DFT results

Compound	System	Functional	Remark	Result
silylation channel of the gas-phase Al(CH3)2Cl + SiH4 reaction leading to Al(SiH3)(CH3)2 + HCl	-	CCSD(T)//ωB97X-D3(BJ)	not checked against measurements	ΔH‡ (298 K, singlet path, vs. separated reactants) 174.6 kJ/mol
AlF2I/Al3Ta(110) (Al-terminated)	-	RPBE//rev-vdW-DF2	the same calculation in rev-vdW-DF2 missed its lab check on binding energies	harmonic free energy of adsorption at 10 Pa and 200 °C -0.38 eV; harmonic free energy of adsorption at 10 Pa and 300 °C -0.11 eV; harmonic free energy of adsorption at 10 Pa and 400 °C 0.16 eV
bare Ru(0001) slab	reaction Ru(EtCp)2 → C14H17Ru* + H* (by C-H scission; Ru(EtCp)2 = bis(ethylcyclopentadienyl)ruthenium) at a full inhibitor layer of acetylacetone (enol) (bound by Hacac → C5H7O2* + ½ H2; 2.5 per nm²), less one molecule per cell,, supercell area of 1.57 nm²	r²SCAN+rVV10	not checked against measurements	apparent activation energy relative to the separated reactants -0.38 eV; surface reaction barrier starting from the adsorbed state 0.74 eV; inhibitor-induced shift in transition-state energy (inhibited minus uninhibited surface, each at its best site) 1.91 eV; energy of the adsorbed products relative to the separated reactants -1.13 eV
amorphous SiO2 with 4.1 OH per nm²	reaction O-H* + MoO2Cl2 → O-MoO2Cl* + HCl at a full inhibitor layer of (3-aminopropyl)triethoxysilane (bound by APTES + H* → SiC7H18NO2* + C2H6O; 1.4 per nm²), 1.45 nm² cell	ωB97M-V//r²SCAN+rVV10	not checked against measurements; one patch of a glass that a learned potential made; the slab has a lower form	energy of the adsorbed products relative to the separated reactants -0.16 eV
Mo self-adatom on Mo(110) with 25 at.% Co in the outermost layer	-	transition-state theory on r²SCAN+rVV10 with PBEsol's prefactor	not checked against measurements; the added element's arrangement is assumed; the prefactor is assumed, and may be tenfold off	exchange rate per path with a surface atom at 25 °C 2.3e-10 s⁻¹; exchange rate per path with a surface atom at 100 °C 6.5e-06 s⁻¹; exchange rate per path with a surface atom at 250 °C 0.75 s⁻¹; exchange rate per path with a surface atom at 400 °C 480 s⁻¹
gas-phase EI fragmentation CoH(CO)4 + e⁻ → [Co(CO)4]⁺ + H + 2e⁻	-	ωB97M-V//ωB97X-D3(BJ)	not checked against measurements; far from the other functionals; the double hybrid and the other functionals disagree; a ground state's spin is unsure	thermochemical threshold at 0 K 9.51 eV
gaseous TaH2F2	name: difluorodihydridotantalum	ωB97M-V//ωB97X-D3(BJ)	not checked against measurements	vertical IP 8.40 eV; adiabatic ionization potential 8.08 eV; EA_vert 0.29 eV
bare RuAl(110)	O atom (bonded to Mo) of intact adsorbed MoO2Cl2, coverage 1.00 per nm²	PBEsol ΔSCF on r²SCAN+rVV10 geometries	not checked against measurements; partly dissociated, with a bond stretched by over 18%; at best metastable, as a reacted form is lower	chemical shift of the oxygen 1s binding energy relative to oxygen bonded to molybdenum in MoO2Cl2 vapour, corrected by adding the work function of the adsorbate-free surface -3.50 eV
amorphous 1:3:2 indium-gallium-zinc oxide	O atom (bonded to 2 In and 1 Ga at 1.84 to 2.16 Å), defect-free, melt-quenched sample 5	LAK on r²SCAN geometries	such values missed their lab check; a learned potential made the glass	¹⁷O QCC (C_Q) 5.30 MHz
the reaction NH3* → NH2* + H* on Al/Rh-terminated RhAl(110)	-	r²SCAN+rVV10//rev-vdW-DF2	not checked against measurements	reaction energy with each species adsorbed separately -0.17 eV
gaseous TiCl3(OMe)⁺	doublet, cation of: trichloro(methoxo)titanium	ωB97X-D3(BJ)	-	highest Cl Hirshfeld spin population 0.50; Hirshfeld ρ_spin(OCH₃) 0.00
β-Si3N4(0001) with 6.0 OH and 6.0 NH per nm²	tetrakis(dimethylamido)hafnium adsorbed on a full inhibitor layer of bis(dimethylamino)dimethylsilane (bound by SiMe2(NMe2)2 + H* → SiC4H12N* + C2H7N; 2.0 per nm²), less one molecule per cell,, 1.50 nm² cell	rev-vdW-DF2//r²SCAN+rVV10	not checked against measurements; the slab has a lower form	molecular adsorption energy (negative if bound) -1.01 eV